Calculated properties

K3H2Cl (space group #164); PBEsol; B_0 15 GPa
Y4AsTe3 (space group #139); PET-OMat-S (machine-learned potential); B_0 61 GPa
PtBaO3 (space group #12); r2SCAN; B_0 84 GPa
In2SiS (space group #115); HSE06; B_0 54 GPa
Zn6CdO7 (space group #5); PBEsol; B_0 138 GPa
In2Au3Pd2 (space group #12); MACE-MPA-0 (machine-learned potential); B_0 105 GPa
TaSb (space group #198); r2SCAN; B_0 155 GPa
V2MnRu3 (space group P4/mmm); r2SCAN (remark: not the ground state); B_0 221 GPa
Ti2PdN (space group P63/mmc); PET-MAD-S 1.6 (machine-learned potential); B_0 188 GPa
GaAuPd2Sc4 (space group #166); PBEsol; B_0 112 GPa
PbCd5S6 (space group #12); PET-OMat-S (machine-learned potential); B_0 61 GPa
In2NiLu (space group #63); r2SCAN; B_0 94 GPa